First-principles data

With DFT-r2SCAN, we obtain for a (112̄0) slab of Si₂CGe (R3m) (6.7 Å film) (remark: doubtful: it includes the strain energy of another functional's geometry) an E_surf of 0.71 J m⁻². With optB88-vdW, we obtain for a (112̄0) slab of AgCo (P6̄m2) (7.9 Å film) a density of states N(E) averaged over approximately EF ± 0.2 eV of 0.985 states/eV per atom, an electron spin polarization in an energy window around EF of -64.34 % and a maximum local spin moment of 1.700 μ_B.